Q: What does rev-vdW-DF2 give for trisilylamine adsorbed on Ir(111), with a quarter layer of O in fcc hollows (2×2) (molecular adsorption, coverage 0.98 nm⁻²) (remark: at best metastable, as a reacted form is lower in r2SCAN+rVV10)?
A: The shortest bond from adsorbate N to surface Ir is 2.39 angstrom.